Simulation summary

α-Bi₂O₅Se, +4.5% biaxial strain in the (001) plane, other dimensions held
functional: M06-HF
calculated Eg^dir: 10.64 eV

alpha-Ti, -1% uniaxial strain along [0001]
functional: DFT (r2SCAN)
resistivity–mean free path product in the basal plane: 12.59 10⁻¹⁶ Ω m²
product of resistivity and electron mean free path along the c direction: 10.49 10⁻¹⁶ Ω m²
energy relative to the unstrained structure: 0.810 meV/atom
uniaxial stress (+ tensile, − compressive): -1.557 GPa

O₂PbV [No. 166]
functional: DFT-PBEsol
ΔHf: -1.61 eV/atom

C₂TiV [No. 194]
functional: hybrid DFT (HSE06)
remark: doubtful: it includes the strain energy of another functional's geometry
ΔHf: -0.74 eV/atom

Ag₂Ba₂F₂SeTe [No. 99]
functional: PET-MAD-S 1.6 (machine-learned potential)
Voigt–Reuss–Hill shear modulus: 22.77 GPa
Hill Young's modulus EH: 58.92 GPa
C11: 93.67 GPa
C12: 24.70 GPa
C13: 37.04 GPa
C33: 53.69 GPa

Cd₂O₄Si [No. 12]
functional: DFT (LDA)
mean atomic volume: 10.6 Å^3/atom

Cd₃Te₄Zn [No. 160]
functional: DFT-PBEsol
conduction-band effective mass: 0.06 mₑ

Ti2Cr [Cmcm], -1% biaxial strain in the (001) plane
functional: hybrid DFT (HSE06)
calculated VBM–CBM gap: 0.00 eV

Ca₂PPt [No. 38]
functional: DFT-PBEsol
ν_VRH: 0.297
longitudinal wave velocity of the polycrystalline aggregate: 4.243 km s⁻¹
transverse sound velocity vt of the polycrystalline aggregate: 2.281 km s⁻¹
θD^el: 268.9 K

CdCu₄MgO₆ [No. 25]
functional: AM05
electronic DOS in a window of about ±0.4 eV centered on the Fermi energy: 0.329 states/eV per atom

C₂N₂NiSe₂ [No. 12]
functional: rVV10
mean atomic volume: 17.7 Å^3/atom

NiPtSe₄ [No. 10]
functional: r2SCAN+D3(BJ)
lowest zone-centre optic mode frequency (negative when imaginary): 107.0 cm⁻¹